Calculated properties

- YPd₅Al₄ (space group P4/mmm, #123): PET-OMat-S (machine-learned potential) elastic stiffness c44 57.02 GPa, Poisson's ratio (Voigt–Reuss–Hill average) 0.348, aggregate compressional wave velocity VP 4.919 km s⁻¹, aggregate shear-wave velocity VS 2.375 km s⁻¹, Debye temperature from elastic wave velocities 316.5 K
- Ni5TlAs (space group P4/mmm): PET-OMat-S (machine-learned potential) elastic stiffness c44 54.62 GPa, Poisson's ratio (Voigt–Reuss–Hill average) 0.354, aggregate compressional wave velocity VP 4.593 km s⁻¹, aggregate shear-wave velocity VS 2.186 km s⁻¹, Debye temperature from elastic wave velocities 307.7 K
- Co₈Cu (space group I4/mmm, #139): PET-OMat-S (machine-learned potential) elastic stiffness c44 128.2 GPa, Poisson's ratio (Voigt–Reuss–Hill average) 0.290, aggregate compressional wave velocity VP 5.638 km s⁻¹, aggregate shear-wave velocity VS 3.065 km s⁻¹, Debye temperature from elastic wave velocities 458.6 K
- CuFeBi (space group P4/nmm): PET-OMat-S (machine-learned potential) elastic stiffness c44 34.53 GPa, Poisson's ratio (Voigt–Reuss–Hill average) 0.330, aggregate compressional wave velocity VP 3.213 km s⁻¹, aggregate shear-wave velocity VS 1.619 km s⁻¹, Debye temperature from elastic wave velocities 206.9 K
- CrSn₂O₆ (space group P4₂/mnm, #136): PET-OMat-S (machine-learned potential) elastic stiffness c44 60.04 GPa, Poisson's ratio (Voigt–Reuss–Hill average) 0.354
- MgCoSn (space group P4/nmm): PET-OMat-S (machine-learned potential) elastic stiffness c44 19.49 GPa, Poisson's ratio (Voigt–Reuss–Hill average) 0.306
- Ta₇Pt₆ (space group R3̄m, #166): MACE-MPA-0 (machine-learned potential) elastic stiffness c44 53.01 GPa, Poisson's ratio (Voigt–Reuss–Hill average) 0.345, aggregate compressional wave velocity VP 4.287 km s⁻¹, aggregate shear-wave velocity VS 2.088 km s⁻¹, Debye temperature from elastic wave velocities 272.7 K
- FePt₈ (space group I4/mmm, #139): SevenNet-l3i5 (machine-learned potential) elastic stiffness c44 91.08 GPa, Poisson's ratio (Voigt–Reuss–Hill average) 0.399, aggregate compressional wave velocity VP 4.348 km s⁻¹, aggregate shear-wave velocity VS 1.784 km s⁻¹, Debye temperature from elastic wave velocities 243.7 K
- Fe₃Co₄Ga₂ (space group P3̄m1, #164): SevenNet-l3i5 (machine-learned potential) elastic stiffness c44 44.71 GPa, Poisson's ratio (Voigt–Reuss–Hill average) 0.385, aggregate compressional wave velocity VP 4.897 km s⁻¹, aggregate shear-wave velocity VS 2.122 km s⁻¹, Debye temperature from elastic wave velocities 314.1 K
- NiAs-type niobium monosulfide: PET-OMat-S (machine-learned potential) elastic stiffness c44 150.8 GPa, Poisson's ratio (Voigt–Reuss–Hill average) 0.256, aggregate compressional wave velocity VP 6.804 km s⁻¹, aggregate shear-wave velocity VS 3.897 km s⁻¹, Debye temperature from elastic wave velocities 514.8 K
- MgTaRh₂ (space group P4/mmm, #123): PBEsol+SOC (remark: doubtful: it relaxed to a cell whose proportions differ from the given one's by over 8%) elastic stiffness c44 71.29 GPa
- Ni₃Co₄Pt₃ (space group P3m1, #156): MACE-MPA-0 (machine-learned potential) elastic stiffness c44 76.96 GPa, Poisson's ratio (Voigt–Reuss–Hill average) 0.310, aggregate compressional wave velocity VP 5.124 km s⁻¹, aggregate shear-wave velocity VS 2.690 km s⁻¹, Debye temperature from elastic wave velocities 383.3 K
- Ta2CoAl3 (space group R-3m): SevenNet-l3i5 (machine-learned potential) elastic stiffness c44 76.46 GPa, Poisson's ratio (Voigt–Reuss–Hill average) 0.303, aggregate compressional wave velocity VP 5.359 km s⁻¹, aggregate shear-wave velocity VS 2.848 km s⁻¹, Debye temperature from elastic wave velocities 386.7 K
- Ti₅RuFe₄ (space group P4/mmm, #123): SevenNet-0 (machine-learned potential) elastic stiffness c44 15.10 GPa, Poisson's ratio (Voigt–Reuss–Hill average) 0.421, aggregate compressional wave velocity VP 5.567 km s⁻¹, aggregate shear-wave velocity VS 2.055 km s⁻¹, Debye temperature from elastic wave velocities 293.7 K
- La2Pt2In (space group P4/mbm): r2SCAN elastic stiffness c44 38.46 GPa, Poisson's ratio (Voigt–Reuss–Hill average) 0.343, aggregate compressional wave velocity VP 3.514 km s⁻¹, aggregate shear-wave velocity VS 1.719 km s⁻¹, Debye temperature from elastic wave velocities 197.1 K
- Ba₂Cu₆In (space group P3̄m1, #164): PET-OMat-S (machine-learned potential) elastic stiffness c44 27.44 GPa, Poisson's ratio (Voigt–Reuss–Hill average) 0.398